Simulation summary

| Compound | Space group | Case | Functional | Remark | Result |
|---|---|---|---|---|---|
| tetragonal Cu7 Ga1 Si2 | No. 139 | - | MACE-MPA-0 (machine-learned potential) | - | volume per atom 13.6 Å^3/atom |
| ZrRuIrAl | F-43m | (110) surface, 8.8 Å film | HSEsol | - | calculated energy band gap 0.00 eV |
| rhombohedral Ag1 B1 Pd2 | No. 160 | neutral vacancy on the Pd sublattice (V_Pd) (site 2 of 2), 28-atom supercell, referenced to the pure elements | PET-OMAD-S (machine-learned potential) | - | formation energy 2.09 eV |
| trigonal F6 Li2 Nb1 | No. 162 | - | r²SCAN | - | DOS within ~0.2 eV of EF 1.484 states/eV per atom |
| Co2PtNi3 | R-3m | (0001) surface, 12.4 Å film | PBEsol | - | vacuum work function 5.14 eV |
| W2ReS5Se | Cm | sheet, 1 layer | r2SCAN+D3(BJ) | doubtful | vacuum work function 4.32 eV |
| L10 AuCu | No. 123 | Ge incorporated on the Au sublattice (Ge_Au), Ge doping level: 12.5% | HSE06 | - | DOS within ~0.4 eV of EF 0.256 states/eV per atom |
| tetragonal Rh2 Ru1(001) surface | No. 139 | 17.0 Å thick | HSE06 | - | calculated energy band gap 0.00 eV |
| triclinic Cd1 Cl4 Cu1 H8 O4 | No. 2 | N incorporated on the O sublattice (N_O) (2-fold site), sublattice concentration 1/8 | HLE16 | - | net μ_spin per cell 0.999 μ_B; maximum site-projected spin moment 0.462 μ_B |
| triclinic Al5 Ga2 Ge1 Sb8 | No. 1 | pair in the close arrangement | HSE06 | - | calculated largest gap near EF 0.513 eV; calculated occupied-unoccupied gap 0.000 eV |
| tetragonal Al3 Mn4 Ta1(110) surface | No. 123 | 10.6 Å thick | HISS | - | DOS within ~0.2 eV of EF 0.298 states/eV per atom; degree of spin polarisation around EF -27.33 %; maximum site-projected spin moment 4.164 μ_B |
| monoclinic Hf2 N3 Zr2(110) surface | No. 12 | 9.2 Å thick | HSE12s+SOC | - | DOS within ~0.2 eV of EF 0.464 states/eV per atom |